Computed values

HSE06 predicts that ZnGaAlSiN4 in I-4 has a calculated E<sub>g</sub> (direct) of 4.56 eV, a mass density of 4.84 g/cm^3 and an energy relative to competing phases of 12 meV atom⁻¹.

r2SCAN predicts that tetragonal K<sub>2</sub>Nb<sub>2</sub>O<sub>5</sub> in #123 has a formation energy per atom of -2.43 eV/atom.

r²SCAN's bands fitted to HSE06's (with spin-orbit coupling) gives SnGe2Si in I-42d an E<sub>g</sub> used (HSE06+SOC) of 0.92 eV.

r²SCAN+rVV10 gives Cu2CdP8 in P-1 a formation energy per atom of -0.14 eV/atom.